Calculations on non-polar orthorhombic (Pbcn) Hf0.75Zr0.25O2 with Si on 3.12% of the cation sites (stress-free, one quasi-random Hf23Zr8SiO64 cell) with DFT (PBEsol) (remark: not checked against measurements) yield a relative energy with respect to the ferroelectric Pca2_1 phase of 53.4 meV per formula unit.
With DFT (LDA), we obtain for antipolar orthorhombic (Pbca) HfO2 with Gd on 12.5% of the cation sites, Si on 6.25% of the cation sites and compensating vacancies on 3.12% of the O sites (stress-free, one quasi-random Hf26Gd4Si2O62 cell) (remark: not checked against measurements; the polar phase is strongly distorted) a relative energy with respect to the ferroelectric Pca2_1 phase of -3.7 meV per formula unit.
Calculations on monoclinic (P21/c) HfO2 with Ba on 6.25% of the cation sites and Ta on 12.5% of the cation sites (stress-free, one quasi-random Hf26Ta4Ba2O64 cell) with r²SCAN+rVV10 (remark: not checked against measurements) yield a relative energy with respect to the ferroelectric Pca2_1 phase of -45.2 meV per formula unit.
With HSE06 on r²SCAN+rVV10 geometries, we obtain for HfO₂:Al,H (antipolar Pbca, Al = 6.25% of cations, H = 3.12% of anions) (fully relaxed Hf₃₀Al₂O₆₂H₂ supercell, one special quasi-random structure) (remark: not checked against measurements) a relative energy with respect to the ferroelectric Pca2_1 phase of 8.4 meV per formula unit.
With DFT (r2SCAN), we obtain for Mg,Nb co-doped antipolar orthorhombic Pbca ZrO₂ with 3.12% Mg and 6.25% Nb on the cation sites (fully relaxed Zr₂₉Nb₂MgO₆₄ supercell, one special quasi-random structure) (remark: not checked against measurements) a relative energy with respect to the ferroelectric Pca2_1 phase of -8.5 meV per formula unit.
Calculations on Pbcn-phase Hf₀.₇₅Zr₀.₂₅O₂ with Ge substituting 6.25% of the cations (fully relaxed Hf₂₃Zr₇Ge₂O₆₄ supercell, one special quasi-random structure) with DFT (PBEsol) (remark: not checked against measurements) yield a relative energy with respect to the ferroelectric Pca2_1 phase of 36.5 meV per formula unit.
With DFT (LDA), we obtain for tetragonal (P42/nmc) HfO₂ co-doped with 3.12 at.% Si and 3.12 at.% Ti (cation basis) (fully relaxed Hf₃₀SiTiO₆₄ supercell, one special quasi-random structure) (remark: the same calculation in r2SCAN+rVV10 missed its lab check; the tetragonal cell is distorted, and is tetragonal only on average) a relative energy with respect to the ferroelectric Pca2_1 phase of 15.3 meV per formula unit.
With HSE06 on r²SCAN+rVV10 geometries, we obtain for HfO₂ with the monoclinic P21/c structure and dual cation substitution by Al (6.25%) and Mo (3.12%) (fully relaxed Hf₂₉Al₂MoO₆₄ supercell, one special quasi-random structure) (remark: not checked against measurements) a relative energy with respect to the ferroelectric Pca2_1 phase of -64.9 meV per formula unit.
Calculations on tetragonal (P42/nmc) ZrO₂ co-doped with 3.12 at.% Sr and 6.25 at.% Nb (cation basis) (fully relaxed Zr₂₉Nb₂SrO₆₄ supercell, one special quasi-random structure) with DFT (LDA) (remark: the same calculation in r2SCAN+rVV10 missed its lab check) yield a relative energy with respect to the ferroelectric Pca2_1 phase of -7.6 meV per formula unit.
With DFT (r2SCAN), we obtain for Hf₀.₅Zr₀.₅O₂ with the monoclinic P21/c structure and dual cation substitution by Sc (12.5%) and Mo (6.25%) (fully relaxed Hf₁₃Zr₁₃Sc₄Mo₂O₆₄ supercell, one special quasi-random structure) (remark: not checked against measurements) a relative energy with respect to the ferroelectric Pca2_1 phase of -53.9 meV per formula unit.
Calculations on (Al,W)-codoped HfO₂ in the non-polar Pbcn phase, with Al on 12.5% and W on 6.25% of cation sites (fully relaxed Hf₂₆Al₄W₂O₆₄ supercell, one special quasi-random structure) with r²SCAN+rVV10 (remark: not checked against measurements) yield a relative energy with respect to the ferroelectric Pca2_1 phase of -24.7 meV per formula unit.
With r²SCAN+rVV10, we obtain for La,Mo co-doped antipolar orthorhombic Pbca Hf₀.₅Zr₀.₅O₂ with 12.5% La and 6.25% Mo on the cation sites (fully relaxed Hf₁₃Zr₁₃La₄Mo₂O₆₄ supercell, one special quasi-random structure) (remark: not checked against measurements) a relative energy with respect to the ferroelectric Pca2_1 phase of 4.4 meV per formula unit.